First-principles data

According to RPBE, antisite Os on the Al sublattice (Os_Al) in tetragonal Os₂Al₃ (I4/mmm, No. 139) (Wyckoff position 4e (Al)) (remark: it's magnetic in only some functionals) has an on-site magnetic moment of the Os point defect, component along the net moment of the supercell of 0.00 μB.